Q: What does r2SCAN+rVV10 give for a Sn adatom on Pt(100) (remark: this method missed its lab check on metal adatoms)?
A: The ΔE_ads from the free atom (negative = exothermic) is -6.170 eV.

Q: What does r2SCAN+rVV10 give for a Pt adatom on Pd(100) (remark: this method missed its lab check on metal adatoms; the slab's magnetism may be an artefact)?
A: The ΔE_ads from the free atom (negative = exothermic) is -5.103 eV.

Task: estimate the RPBE result for an isolated Ga adatom on clean Ta-terminated θ-TaN(0001) (remark: the same calculation in r2SCAN+rVV10 missed its lab check on metal adatoms).
Answer: ΔE_ads from the free atom (negative = exothermic) -3.003 eV

Q: What does RPBE give for a Sn adatom on Ru(0001) (remark: the same calculation in r2SCAN+rVV10 missed its lab check on metal adatoms)?
A: The ΔE_ads from the free atom (negative = exothermic) is -3.875 eV.

Q: What does RPBE give for a single Hf adatom on W(211) (remark: the same calculation in r2SCAN+rVV10 missed its lab check on metal adatoms)?
A: The ΔE_ads from the free atom (negative = exothermic) is -6.482 eV.

Q: What does DFT (PBEsol) give for Au/Cu(110) (single adatom, 3% biaxial tensile strain) (remark: the same calculation in r2SCAN+rVV10 missed its lab check on metal adatoms)?
A: The ΔE_ads from the free atom (negative = exothermic) is -3.986 eV.

Task: estimate the HSE06+D3(BJ)//r2SCAN+rVV10 result for a single Si adatom on monolayer 1T-PtS2 (remark: not checked against measurements).
Answer: ΔE_ads from the free atom (negative = exothermic) -2.188 eV

Task: estimate the r2SCAN+rVV10 result for a single adatom of S on a one-layer-thick WSe2 sheet (remark: not checked against measurements).
Answer: ΔE_ads from the free atom (negative = exothermic) -1.625 eV

Task: estimate the HSE06+D3(BJ)//r2SCAN+rVV10 result for a lone Mg ad-atom directly on GaAs(110), with no layer in between (remark: the same calculation in r2SCAN+rVV10 missed its lab check on metal adatoms).
Answer: ΔE_ads from the free atom (negative = exothermic) -1.605 eV

Task: estimate the DFT (PBEsol) result for a single adatom of Al on a one-layer-thick MoSe2 sheet (remark: the same calculation in r2SCAN+rVV10 missed its lab check on metal adatoms).
Answer: ΔE_ads from the free atom (negative = exothermic) -1.547 eV

Q: What does RPBE give for a S adatom on Al(111) (remark: not checked against measurements)?
A: The ΔE_ads from the free atom (negative = exothermic) is -4.709 eV.

Q: What does r2SCAN+rVV10 give for a lone Bi ad-atom directly on NiAl(110), with no layer in between (remark: this method missed its lab check on metal adatoms)?
A: The ΔE_ads from the free atom (negative = exothermic) is -3.358 eV.

Task: estimate the r2SCAN+rVV10 result for a Pt adatom on Ta(100) (remark: this method missed its lab check on metal adatoms).
Answer: ΔE_ads from the free atom (negative = exothermic) -7.949 eV

Task: estimate the RPBE result for a Pd adatom on Ni(100) (remark: the same calculation in r2SCAN+rVV10 missed its lab check on metal adatoms).
Answer: ΔE_ads from the free atom (negative = exothermic) -3.084 eV

Q: What does rev-vdW-DF2 give for a single Ni adatom on Si(100)-(2×1), with one OH and one H on each dimer, and every OH on the same side of the row (remark: the same calculation in r2SCAN+rVV10 missed its lab check on metal adatoms; it lies within the top layers, so is no ordinary adatom; the program warned about an electronic state)?
A: The ΔE_ads from the free atom (negative = exothermic) is -4.233 eV.

Q: What does r2SCAN+rVV10 give for a Hf adatom on Ag(111) (remark: this method missed its lab check on metal adatoms; functionals disagree on its spin)?
A: The ΔE_ads from the free atom (negative = exothermic) is -3.046 eV.

Task: estimate the rev-vdW-DF2 result for a single Cr adatom on bare CoSi2(111), ending in a Si-Co-Si trilayer (remark: the same calculation in r2SCAN+rVV10 missed its lab check on metal adatoms; functionals disagree on its spin).
Answer: ΔE_ads from the free atom (negative = exothermic) -4.158 eV

Q: What does r2SCAN+rVV10 give for an Fe adatom on Fe(110) (remark: this method missed its lab check on metal adatoms)?
A: The ΔE_ads from the free atom (negative = exothermic) is -4.289 eV.

Q: What does r2SCAN+rVV10 give for a lone Mn ad-atom directly on ZrN(100), with no layer in between (remark: this method missed its lab check on metal adatoms; the program warned about an electronic state)?
A: The ΔE_ads from the free atom (negative = exothermic) is -2.100 eV.

Q: What does r2SCAN+rVV10 give for a single adatom of W on Mo(110) with one quarter of its top-layer sites taken by Ta (remark: this method missed its lab check on metal adatoms; the added element's arrangement is assumed)?
A: The ΔE_ads from the free atom (negative = exothermic) is -6.535 eV.

Q: What does r2SCAN+rVV10 give for a single Ag adatom on Rh(100) (remark: this method missed its lab check on metal adatoms; the program warned about an electronic state)?
A: The ΔE_ads from the free atom (negative = exothermic) is -3.245 eV.

Task: estimate the r2SCAN+rVV10 result for a single W adatom on Ti(0001) under 3% of biaxial tension (remark: this method missed its lab check on metal adatoms; functionals disagree on its spin).
Answer: ΔE_ads from the free atom (negative = exothermic) -5.385 eV

Task: estimate the r2SCAN+rVV10 result for a single Re atom adsorbed on the pristine β-Mo2N(001) surface (remark: this method missed its lab check on metal adatoms; the adatom is metastable, as it's lower once it enters or rearranges the surface; functionals disagree on its spin; the slab's magnetism may be an artefact).
Answer: ΔE_ads from the free atom (negative = exothermic) -5.119 eV

Task: estimate the RPBE result for a lone N ad-atom directly on TiC(100), with no layer in between (remark: not checked against measurements).
Answer: ΔE_ads from the free atom (negative = exothermic) -5.104 eV